Computed values

VZnO3 (Cmcm); hybrid DFT (HSE06); lattice parameter a: 5.276 Å; b lattice parameter: 10.14 Å; unit-cell parameter c: 5.213 Å; volumetric mass density: 3.913 g cm⁻³; mean nearest-neighbour (NN) spacing: 1.812 Å; shortest interatomic distance d_min: 1.635 Å
Ta4NiP (P4/mcc); DFT-PBEsol; calculated E_gap: 0.00 eV
IrLiRb2H6(11-20) surface (P-3m1), thickness t = 5.9 Å; DFT (LDA) (remark: doubtful: it includes the strain energy of another functional's geometry); surface energy γ: 0.35 J/m²
stannite copper cadmium tin sulphide, sodium atom occupying a cadmium lattice site, substituted fraction x = 1/4; DFT (r2SCAN); lattice parameter a: 5.595 Å; unit-cell parameter c: 10.88 Å; mean distance between the dopant and its 4 nearest neighbours: 2.613 Å; ΔV/V (per-atom volumes): 0.419 %
La3ZnO (Imma); DFT (r2SCAN); electronic DOS in a window of about ±0.4 eV centered on the Fermi energy: 0.682 states/eV per atom
SnCu2Au2 (I4mm), palladium atom occupying a gold lattice site (10-fold site), substituted fraction x = 1/10; DFT (r2SCAN); electronic DOS in a window of about ±0.4 eV centered on the Fermi energy: 0.309 states/eV per atom
KNa2Au3C6 (C2/m); DFT (r2SCAN); electron band mass: 0.33 m0
Sr2Au2Sn (C2/m); DFT-PBEsol; electronic DOS in a window of about ±0.4 eV centered on the Fermi energy: 0.357 states/eV per atom
CaSn2O3 (Pnma); rVV10; calculated E_gap: 1.54 eV
MnSn2Te4(100) surface (C2/m), thickness t = 13.5 Å; DFT (r2SCAN); E_vac − EF: 4.64 eV
Sn5In2Ir5 (I4mm), neutral tin monovacancy (site 1 of 2), supercell size: 36 atoms; r²SCAN+SOC (remark: doubtful: the average over energy may be far from the value at the Fermi level itself, and can even change the other way); electronic DOS in a window of about ±0.4 eV centered on the Fermi energy: 0.402 states/eV per atom
6H-Ta2Ba4O9 (P63/m), hydrogen atom occupying an oxygen lattice site (5-fold site), substituted fraction x = 1/18; DFT (r2SCAN); substitution energy E_sub: 5.49 eV
VHgO3 (P-1), sheet, 2-layer; rVV10; direction-averaged hole mass mh (harmonic mean): 1.242 m0
AlB2-type ScB2 (P6/mmm), F substituting for B, 1 in 16; DFT (r2SCAN); substitution energy E_sub: -0.15 eV
Mo4V(100) surface (C2/m), thickness t = 6.3 Å; HISS; electronic DOS in a window of about ±0.2 eV centered on the Fermi energy: 0.559 states/eV per atom
MgTiPd14 (P4/mmm), neutral Mg-on-Pd antisite (site 4 of 5), 32-atom cell, from the pure elements; DFT-PBEsol; energy of formation: -0.80 eV